Computed values

interstitial H near the interface of amorphous La2O3 on amorphous SiO2, 2.4 Å into the amorphous SiO2 from interface 1, bonded to 1 O at charge +1, bonded to 1 Si at charge -1 by HISS (remark: one site in one model; a metastable level in HSE06; the same calculation in HSE06 missed its lab check) → E(+1/0) − E_V, with E_V of amorphous La2O3 4.15 eV
Al2O3 in R-3c, cleavage on the (10-14) plane, corundum-type structure, a cut that shares one atomic plane's atoms between the two sides, with O outermost on both sides by r2SCAN meta-GGA (remark: this cut was chosen for its relaxed work, and a flat one may break fewer bonds) → cleavage stress σ at an opening of 1.05 Å (unrelaxed) 33.2 GPa, cleavage stress σ at an opening of 1.4 Å (unrelaxed) 23.5 GPa, cleavage stress σ at an opening of 1.9 Å (unrelaxed) 13.6 GPa, cleavage stress σ at an opening of 2.6 Å (unrelaxed) 5.70 GPa, cleavage stress σ at an opening of 3.6 Å (unrelaxed) 1.45 GPa
monoclinic Ga2O3, point defect Hg_Ga, charge +1, spin 1, on the Ga site with 6 O at a mean 2.00 Å, about Cs symmetry, nucleus: Hg with 6 O at 2.09 to 2.20 Å, part of the defect and with the most spin by HSE06 hybrid DFT → integrated spin magnetization in the atom's Voronoi volume 0.410 electrons, s contribution to the site's PAW-sphere spin magnetisation -0.049 electrons, atomic p spin population ρ_p (PAW sphere) -0.040 electrons, atomic d spin population ρ_d (PAW sphere) 0.469 electrons
a 2-atom Nb cluster on β-Si3N4(10-10) with 4.5 NH2 and 4.5 NH per nm², unreacted with the surface by rev-vdW-DF2 (remark: the same calculation in r2SCAN+rVV10 missed its lab check; may include a change of the surface itself; rests on an intact structure that is metastable against reacting with the surface; the flat form isn't level) → energy change on going from the flat-lying to the heaped or upright form -0.14 eV
B1 MgO, point defect P_O, q = -1 by r2SCAN + T-matrix (remark: not checked against measurements; the defect's scattering is probably a little low; a charged defect's resonance can depend on the cell's size) → ν_res, lowest resonant scattering frequency of phonons, sharp or broad, from phase shifts 6.0 THz
reaction Cu(P(CH3)3)(Cp)* → Cu(Cp)* + P(CH3)3* on Al-terminated θ-CuAl2(001) precovered with 3.3 (Cp) per nm², 1.83 nm² surface supercell by rev-vdW-DF2 (remark: this method missed its lab check on clean surfaces' barriers; the barrier may be far too high, as the path may not begin at the reactant's lowest pose; the layer rearranges into a higher form than its reference, and a lower one may exist; the search may have missed a lower arrangement of the layer) → barrier height from the adsorbed reactant to the transition state 1.30 eV, apparent activation energy relative to the gas-phase reactant 0.59 eV
reaction Ru(dmbd)(CO)3* → Ru(CH3C(CH2)C(CH2)CH2)(CO)3* + H* on Ru(10-15), dmbd: 2,3-dimethylbutadiene by r2SCAN+rVV10//rev-vdW-DF2 (remark: this method puts whole depositions too far uphill) → reaction energy with each species adsorbed separately -0.27 eV
breaking of the In-N bond in a cluster model of InN, In(OH)F(H2O)-NHIn(OH)2(H2O), on reaction with OH⁻ in the aqueous phase, explicit solvation by 3 extra waters, 1 molar etchant, hydrolytic mechanism by PBE0-D3(BJ)/SMD//B3LYP-D4 (remark: this method missed its lab check; the metal has fewer neighbors than in many solids, so may react far more easily than its film; the metal may hold too few waters; ωB97M-V's barriers on metals are below measured ones; forms with a further bridge, which can be much lower, were left out) → ΔG‡(25 °C, largest rise from reactants or any earlier minimum) 54.6 kJ/mol, log10 k (Eyring, per bond, k in s⁻¹, 25 °C, 1 M etchant) 3.2
interstitial O near the interface of SiO2 on 4H-SiC(11-20), 0.6 Å into the amorphous SiO2 from interface 1, bonded to 2 Si at charge +2, bonded to 2 Si at charge -2 by r2SCAN meta-GGA (remark: one site in one model; its rebonding leaves an atom further out short of a bond; the defect moves or rebonds away from this site; not converged with the cell's size; its depth differs with its charge; the same calculation in HSE06 missed its lab check) → effective correlation energy U for defect charge q = -1 -0.52 eV
amorphous In-Ga-Zn oxide (In:Ga:Zn = 1:1:4), H atom (neighbours Ga at 1.63 Å (which has 3 O), Zn at 1.80 Å (3 O); nearest O at 2.83 and 2.89 Å) at an O vacancy holding two H (charge +2; as one H on metal and a hydroxyl; the missing O was bonded to 1 In, 1 Ga and 2 Zn; nearest metals Ga at 1.9 Å, Zn at 2.0 Å, In at 2.6 Å, Ga at 3.3 Å and Zn at 3.5 Å) by HSE06 on r2SCAN geometries (remark: such values missed their lab check, which had only other elements; a learned potential made the glass; the structure isn't a minimum in HSE06) → ²H QCC (C_Q) 0.064 MHz, η_Q 0.46
monolayer CdCl2 sliding on monolayer ZrSe2 from the antiparallel AbC AcB to the antiparallel AbC BaC configuration, stacking notation starts at the bottom, capitals mark anions, common in-plane lattice imposed on the layers by HSE06-D3(BJ) on r2SCAN+rVV10 geometries (remark: not checked against measurements) → electrostatic potential step change (top − bottom, in vacuum) -7.8 mV, 2D switchable OOP polarization (half the absolute change in dipole moment per area) 0.035 pC/m
P6₃mc phase of ZnO with 1.39% of its oxygen atoms replaced by iodine (5.9×10²⁰ cm⁻³), neutral dopants on a regular lattice, r2SCAN cell of the dopant-free crystal, SOC off by LAK on r2SCAN geometries (remark: not checked against measurements) → change in VBM energy due to doping, with the host atom cores as reference 0.005 eV, spectral weight retained by the valence band edge 95 %, I share of the VB edge 0.4 %, doping-induced conduction band edge shift (aligned at the host cores) 0.027 eV, CBM spectral weight 97 %, I contribution to the conduction band minimum 0.7 %
A-type La2O3, V_La-N_O, charge +4, at a 4-fold site of O, C1 symmetry, local vibrational mode: the highest of 6 by PBEsol at r2SCAN's lattice (remark: its lab check passed, but had no case like this) → harmonic wavenumber 1439 cm^-1
vitreous MgSiO3, reaction Mg-O + NH3 → Mg-NH2 + H-O of one molecule with one Mg-O bond, arithmetic mean across 3 typical bonds by rev-vdW-DF2 on r2SCAN+rVV10 geometries (remark: the same calculation in r2SCAN+rVV10 missed its lab check on reaction energies; a learned potential made the glass; the search is unsure in glasses with a metal; at some sites the attacked bond doesn't fully break) → energy of reaction from the separated gas molecule and glass, negative when energetically favored 1.67 eV
2H-WS2 in P6_3/mmc, H_i-Mo_W, 2H polytype, at the measured lattice, charge 0, Cs symmetry, local vibrational mode: the 4th highest of 4, mostly of atoms other than the defect's H, in a phonon gap by r2SCAN meta-GGA (remark: its lab check passed, but had no case like this) → H→D isotope shift of the defect's harmonic vibrational frequency -6.6 cm^-1, harmonic H/D frequency ratio with the defect's H replaced by D 1.028, Δω_harm (³²S → ³⁴S, one S at 1.40 Å from the defect H atom) -5.5 cm^-1
SiH3 adsorbate on Si-terminated CoSi2(111) bearing 9.0 Cl atoms nm⁻², 1.12 nm² surface supercell by RPBE//rev-vdW-DF2 (remark: the same calculation in rev-vdW-DF2 missed its lab check on clean surfaces; the layer rearranges into a higher form than its reference, and a lower one may exist; may include a further rebuilding of the surface) → formation energy ΔE_f with respect to gaseous SiH4 and H2 1.84 eV, change in adsorption energy relative to the clean surface (positive = weaker binding) 2.30 eV
(101)-oriented alpha-cristobalite SiO2 with a silanol number of 4.9 OH/nm2 (all single silanols), reaction Zn-O-H* + SiCl4 → Zn-O-SiCl3* + HCl (next cycle's ligand exchange; following O-H* + ZnMe2 → O-ZnMe* + CH4 and then O-ZnMe* + H2O → O-Zn(OH)* + CH4; the grafted Zn is bonded to one O and one OH of the surface), 1.63 nm² surface cell by transition-state theory on HSE06-D3(BJ)//r2SCAN+rVV10 (remark: r2SCAN+rVV10 missed its lab check on barriers; a higher saddle may lie on the way; other bonds change too) → log10(r/s⁻¹) per free site from the gas at 1 Torr and 100 °C 2.8, log10(r/s⁻¹) per free site from the gas at 1 Torr and 200 °C 2.4, log10(r/s⁻¹) per free site from the gas at 1 Torr and 300 °C 2.2, log10(r/s⁻¹) per free site from the gas at 1 Torr and 400 °C 2.1
Mo(110)/a-Al2O3/Mo(110) stack with 6.2 extra O atoms per nm², O atom (bonded to 2 Al at 1.72 to 1.88 Å and 1 Y at 2.17 Å; bonded to the added Y; 3.4 Å into the amorphous Al2O3 from the electrode's outer plane) at Y on Al's site (2.4 Å into the amorphous Al2O3 from the electrode's outer plane) in a stack by LAK ΔSCF on r2SCAN geometries (remark: atoms' shifts narrowly missed their lab check; one small model of the interface; the stack has a lower, rebuilt form) → O 1s core-level shift (CLS) referenced to the same atom in the defect-free cell -0.41 eV
C in Fd-3m, Mg on C's site next to O on C's site, charge +2, spin 1, about C3v symmetry by PBEsol on HSE06 geometries (remark: such values missed their lab check; not corrected for spin contamination) → spin-spin contribution to the zero-field splitting D 1791 MHz, magnitude of the transverse zero-field splitting from dipolar spin-spin coupling alone 0.00 MHz
Ge-Si bond breaking by H2O, with assistance from NH3, in the water-solvated Ge(OH)3-SiH3 cluster model of SiGe, explicit solvation by 3 further H2O, 1 mol dm⁻³ etchant, by an associative mechanism by LC-ωPBE-D3(BJ)/SMD//B3LYP-D4 (remark: this method missed its lab check) → ΔG_RC relative to isolated reactants (T = 25 °C) 23.2 kJ/mol, first transition-state free energy with respect to infinitely separated reactants (germanium–oxygen bond formation and hydrogen transfer, 25 °C) 42.2 kJ/mol, free energy of intermediate 1 (adduct) at 25 °C with respect to the separated reactants 41.2 kJ/mol, ΔG of TS2 vs. separated reactants (Ge–Si cleavage, 25 °C) 129.4 kJ/mol, second-intermediate free energy referenced to the free reactants (bond broken, entering group bonded to the centre, 25 °C) 122.7 kJ/mol, free energy of the H-transfer transition state TS3 relative to the isolated reactants at 25 °C 124.8 kJ/mol
gas-phase reaction Ru(chd)(CO)2 + Si(OH)(NH2)3 → RuH(OSi(NH2)3)(chd)(CO)2, second reactant: a molecular model of a silanol on nitride; surface modeled: silicon nitride; chd: 1,3-cyclohexadiene by PBE0-D3(BJ)//ωB97X-D3(BJ) (remark: not checked against measurements; the new group bends back onto the metal, which a surface may not allow) → heat of reaction ΔH at 298 K -52.4 kJ/mol
reaction Ru(CO)5* → Ru(CO)4* + CO* on Al-terminated RuAl(100) precovered with 5.0 C2H5 per nm², 1.61 nm² surface supercell by r2SCAN+rVV10//rev-vdW-DF2 (remark: the same calculation in rev-vdW-DF2 missed its lab check on clean surfaces' barriers) → barrier height from the adsorbed reactant to the transition state 1.21 eV, apparent activation energy relative to the gas-phase reactant 0.21 eV, ΔE_a,app (covered − clean), with gas-phase reference states 2.02 eV
ordered Ga0.25Al0.75P in P-43m, point defect Pt_Al, alloy with an ordered atomic arrangement by r2SCAN with HSE06 band edges (remark: such peaks were too low in GaN) → emission peak energy for radiative hole capture in charge state -1 1.08 eV
the aqueous cleavage of the Si-N bond of Si(NH2)2(OH)-N(SiH3)2 (a cluster model of silicon nitride) by OH⁻ with N(CH3)4⁺, 3 further explicit waters, etchant at 1 mol/L, its parts already together, associative path by ωB97M-V/C-PCM//B3LYP-D4 (remark: this method missed its lab check) → ΔG_RC relative to isolated reactants (T = 25 °C) -4.8 kJ/mol, first transition-state free energy with respect to infinitely separated reactants (silicon–oxygen bond formation and hydrogen transfer, 25 °C) 54.1 kJ/mol, G_rel of the intermediate (adduct, 25 °C, separated reactants as reference) 21.5 kJ/mol, Gibbs free energy ΔG at 25 °C of the second transition state, in which the Si–N bond breaks and H is transferred, referenced to infinitely separated reactants 46.7 kJ/mol, Gibbs free energy change from the separated reactants to the product complex at 25 °C -30.8 kJ/mol
hexagonal GaN, point defect Ag_Ga, charge 0, spin 1, about Cs symmetry, nucleus: Ga with 4 N at 1.93 to 1.95 Å, 1.93 Å from the atom with the most spin, mean of 2 alike by DD-PBE0 on HSE06 geometries → ⁶⁹Ga quadrupole coupling constant 6.17 MHz, integrated spin magnetization in the atom's Voronoi volume -0.002 electrons
vitreous GeSe, one N2 molecule, at one cell's bottleneck, in a ring of 8 Ge and 7 Se atoms, centred 2.31 Å from the nearest atom of the undisturbed glass, closest contact N to Ge 2.74 Å, at the transition state by r2SCAN+rVV10 (remark: a learned potential made the glass; bonds of the glass change; a lower path may be missing) → QTAIM charge of the molecule -0.20 e, bond length r of the molecule 1.121 angstrom, max. glass-atom displacement 1.61 angstrom, host strain energy 1.10 eV
rutile MgF2 in P4_2/mnm, point defect Be_Mg by r2SCAN with HSE06 band edges → q_max (stable charge states) 1 e, lowest charge state that is stable 0.00 e
reaction Rh(EtCp)(cod)* → Rh(cyclo[C(CHCH3)CHCHCHCH])(cod)* + H* on Rh(100), cod: 1,5-cyclooctadiene by optB88-vdW//rev-vdW-DF2 (remark: this method puts whole depositions too far uphill; an adsorbed state has a lower form, perhaps behind a barrier; an adsorbate's ring lies on the surface, and has nearly left its metal) → reaction energy with each species adsorbed separately -1.89 eV
amorphous oxide of In and Zn in the atomic ratio 1:1, O atom (bonded to 2 In and 2 Zn; 3.86 Å from the defect) at interstitial H (charge +1; as a hydroxyl; nearest metals In at 2.6 Å, In at 2.7 Å, In at 2.7 Å, In at 2.8 Å and In at 2.9 Å) by r2SCAN meta-GGA (remark: such values missed their lab check; a learned potential made the glass) → ¹⁷O quadrupole coupling constant (C_Q) -1.43 MHz, η_Q 0.71
gaseous TeMe(NEt2)⁺, doublet, cation of: (diethylamido)(methyl)tellurium by ωB97X-D3(BJ) (remark: the ion is at best metastable) → zero-point energy correction 4.829 eV
gas-phase protolysis MnCp2 + CH3CH2OH → Mn(CH3CH2O)Cp + CpH by PBE0-D3(BJ)//ωB97X-D3(BJ) (remark: the same calculation in ωB97M-V missed its lab check on transition metals' reaction enthalpies; a ground state's spin is unsure) → heat of reaction ΔH at 298 K 39.0 kJ/mol
amorphous oxide of In and Zn in the atomic ratio 2:1, In atom (bonded to 6 O at 2.11 to 2.55 Å), pristine, quenched model 3 by r2SCAN with semicore states (remark: such values missed their lab check, which had only other elements; a learned potential made the glass) → C_Q(¹¹⁵In) -235 MHz